Crystal & Symmetry & Case & Method & Remark & Result \\
\hline
ZnC6H2O4N2·2H2O & P-1 & S on O's site, site 2i at 0.34 0.63 0.32, in equilibrium with the phases into which the crystal would decompose & r²SCAN+rVV10 with HSE06 band edges & - & E$_{f}$(q = +1, E$_{F}$ = E$_{VBM}$) 0.00 eV; E$_{f}$(q = 0, E$_{F}$ = E$_{VBM}$) 1.14 eV \\
(0001) trigonal GdH$_{3}$ surface & - & terminated by 3 H over H & DFT (r2SCAN) & - & directionally averaged tensile surface stress 1.2 N/m \\
lithiowodginite (Ta$_{3}$LiO$_{8}$) & - & carbon dopant on an oxygen site (CO), 8f position, fractional coordinates 0.12, 0.2, 0.6, synthesis conditions most favouring the defect & r²SCAN with HSE06 band edges & further charges may be stable & E$_{f}$(q = +4, E$_{F}$ = E$_{VBM}$) -7.32 eV; E$_{f}$(q = +3, E$_{F}$ = E$_{VBM}$) -4.04 eV; E$_{f}$(q = +2, E$_{F}$ = E$_{VBM}$) -1.65 eV; E$_{f}$(q = +1, E$_{F}$ = E$_{VBM}$) 1.61 eV; E$_{f}$(q = 0, E$_{F}$ = E$_{VBM}$) 4.93 eV; E$_{f}$(q = -1, E$_{F}$ = E$_{VBM}$) 7.91 eV \\
MgSeO$_{4}$ & Cmcm & sulfur dopant on an oxygen site (SO), 8f site at (0, 0.24, 0.04) & r²SCAN with HSE06 band edges & - & E(0/+) - E$_{VBM}$ 3.37 eV; E$_{CBM}$ - E(0/+) 1.97 eV \\
(111) ordered Ba$_{0.25}$Sr$_{0.5}$Ca$_{0.25}$ surface & Fm$\bar{3}$m & terminated by Sr over Ca & DFT (r2SCAN) & - & WF 2.4 eV \\
α-quartz GeO$_{2}$ & P3$_{1}$21 & aluminum-vacancy pair (AlGe–VO) & hybrid DFT (HSE06) & a lower state of Al_Ge–v_O(+2) may be missing & binding energy E$_{b}$ (Fermi level at the host's own trapped hole's level, > 0 is attractive) 0.17 eV \\
(110) VTa$_{2}$O$_{6}$ surface & P4$_{2}$/mnm & terminated by 2 O over O & r²SCAN+U & - & height of occupied surface states above the valence-band maximum (VBM) 0.55 eV; directionally averaged tensile surface stress 0.5 N/m \\
AgInTe2 & I-42d & Ag vacancy, in the growth that favours it most & r²SCAN+rVV10 with HSE06 band edges & - & formation energy (E$_{F}$ = E$_{g}$/2) 0.07 eV \\
C$_{14}$H$_{11}$LiO$_{4}$ & P$\bar{1}$ & hydrogen vacancy (VH), 2i, frac. coords. 0.03 0.44 0.92, atomic μ fixed by the host's decomposition phases & r²SCAN+rVV10 with HSE06 band edges & - & E$_{f}$(q = +1, E$_{F}$ = E$_{VBM}$) 2.27 eV; E$_{f}$(q = 0, E$_{F}$ = E$_{VBM}$) 2.36 eV; E$_{f}$(q = -1, E$_{F}$ = E$_{VBM}$) 6.59 eV \\
HT-clinoenstatite MgSiO$_{3}$ & - & aluminum dopant on a silicon site (AlSi) & hybrid DFT (HSE06) & - & E(−/0) - E$_{VBM}$ 1.49 eV; E$_{CBM}$ - E(−/0) 5.10 eV \\
HfAgKTe$_{2}$Se & P2$_{1}$/m & potassium vacancy (VK), defect formation energy minimized over growth conditions & r²SCAN+rVV10 with HSE06 band edges & - & E$_{f}$(q = 0, E$_{F}$ = E$_{VBM}$) 0.26 eV; E$_{f}$(q = -1, E$_{F}$ = E$_{VBM}$) 0.29 eV \\
alpha-Cr$_{2}$O$_{3}$ & - & neutral oxygen vacancy (VO), O-rich conditions & r²SCAN+U & - & defect formation energy 5.7 eV \\
(102) PtIrSc$_{2}$ surface & P4/mmm & terminated by PtIrSc2 over PtIrSc2 & DFT (r2SCAN) & - & WF 3.9 eV \\
In$_{2}$BaSe$_{4}$ & Fddd & barium vacancy (VBa), 8b site (0.12, 0.12, 0.62) & hybrid DFT (HSE06) & - & E(0/2+) - E$_{VBM}$ 0.74 eV; E$_{CBM}$ - E(0/2+) 1.93 eV; E(2−/0) - E$_{VBM}$ 0.98 eV; E$_{CBM}$ - E(2−/0) 1.69 eV \\
ordered Hg$_{0.25}$Cd$_{0.75}$S & P$\bar{4}$3m & indium dopant on a cadmium site (InCd), defect formation energy minimized over growth conditions & r²SCAN+rVV10 with HSE06 band edges & - & E$_{f}$(q = +1, E$_{F}$ = E$_{VBM}$) -1.15 eV; E$_{f}$(q = 0, E$_{F}$ = E$_{VBM}$) 0.50 eV \\
double perovskite SmSr$_{2}$SbO$_{6}$ & - & silicon dopant on an antimony site (SiSb), defect formation energy minimized over growth conditions & r²SCAN with HSE06 band edges & further charges may be stable & E$_{f}$(q = 0, E$_{F}$ = E$_{VBM}$) 3.48 eV; E$_{f}$(q = -1, E$_{F}$ = E$_{VBM}$) 5.11 eV \\
graphite (C) & P6$_{3}$/mmc & dilute substitutional fluorine (FC) & r²SCAN+rVV10 & - & dissolution energy from the elemental solute 5.10 eV; heat of solution ΔH$_{sol}$ at the solubility limit 7.64 eV; relaxation volume ΔV$_{rel}$ -2.0 Å³ per solute atom; E$_{bind}$ of the solute with its most strongly bound neighboring vacancy 5.92 eV \\
GaCoZr & P$\bar{6}$2m & dilute limit of Al doping & DFT (r2SCAN) & it replaces Ga; with a chemical potential of -0.96 eV for the replaced atom & dissolution energy from the elemental solute -0.91 eV \\
(100) ZnTlPO$_{4}$ surface & P2$_{1}$ & terminated by Tl over O & DFT (r2SCAN) & - & height of occupied surface states above the valence-band maximum (VBM) 0.21 eV; directionally averaged tensile surface stress -0.3 N/m \\
Sr3Fe3NbSi2O14 & P321 & neutral Nb vacancy, Nb-rich & r²SCAN+U & - & defect formation energy 14.2 eV \\
layered perovskite Ti$_{2}$La$_{2}$O$_{7}$ & P2$_{1}$ & lanthanum vacancy (VLa), at (0.23, 0.59, 0.4) on Wyckoff site 2a, growth optimized to form this defect & r²SCAN with HSE06 band edges & further charges may be stable & E$_{f}$(q = +3, E$_{F}$ = E$_{VBM}$) 2.66 eV; E$_{f}$(q = +2, E$_{F}$ = E$_{VBM}$) 3.10 eV; E$_{f}$(q = +1, E$_{F}$ = E$_{VBM}$) 4.04 eV; E$_{f}$(q = 0, E$_{F}$ = E$_{VBM}$) 5.09 eV; E$_{f}$(q = -1, E$_{F}$ = E$_{VBM}$) 6.07 eV; E$_{f}$(q = -3, E$_{F}$ = E$_{VBM}$) 8.43 eV \\
BPAs (24.6% As) & F$\bar{4}$3m & random-alloy phase & DFT (r2SCAN) & - & V/N 12 Å³ per atom \\
ordered Ga$_{0.5}$Al$_{0.5}$Sb & R3m & hydrogen interstitial (H$_{\mathrm{i}}$) & hybrid DFT (HSE06) & - & E(−/+) - E$_{VBM}$ 0.54 eV; E$_{CBM}$ - E(−/+) 0.51 eV \\
LaSiP3 & P21/c & S on P's site, site 4e at 0.32 0.71 0.74 & DD-RSH-CAM & - & E(0/+) - E$_{VBM}$ 1.19 eV; E$_{CBM}$ - E(0/+) 0.02 eV \\